Calculated properties

hexagonal GaN, silicon-fluorine pair (Si_Ga–F_i), charge state 0 | r²SCAN (remark: such values missed their lab check) | initial-state ΔBE(N 1s) vs. defect-free crystal (single atom at r = 1.8 Å from defect center): 0.03 eV | mean initial-state N 1s binding energy shift of 2 atoms at 1.9 Å from the defect centre, relative to the pristine crystal: -0.04 eV | initial-state ΔBE(N 1s) vs. defect-free crystal (single atom at r = 2.7 Å from defect center): 0.32 eV | initial-state N 1s ΔBE referenced to the defect-free host (1 atom, distance to defect center 3.0 Å, algebraic minimum over 2 nonequivalent sites at that distance): -0.34 eV | nitrogen 1s initial-state chemical shift in binding energy, referenced to the perfect lattice and averaged over the 2 atoms in the higher-valued of 2 distinct sets lying 3.0 Å from the centre of the defect: -0.26 eV
β-Si3N4, phosphorus-oxygen pair (P_Si–O_i), charge state -1 | r²SCAN (remark: such values missed their lab check) | initial-state ΔBE(N 1s) vs. defect-free crystal (single atom at r = 3.9 Å from defect center): -0.56 eV | initial-state ΔBE(Si 2p) vs. defect-free crystal (single atom at r = 4.0 Å from defect center): -1.40 eV | initial-state ΔBE(N 1s) vs. defect-free crystal (single atom at r = 4.0 Å from defect center): -0.72 eV | initial-state ΔBE(Si 2p) vs. defect-free crystal (single atom at r = 4.2 Å from defect center): -1.42 eV | initial-state ΔBE(N 1s) vs. defect-free crystal (single atom at r = 4.4 Å from defect center): -0.67 eV | mean initial-state N 1s binding energy shift of 2 atoms at 5.3 Å from the defect centre, relative to the pristine crystal: -0.71 eV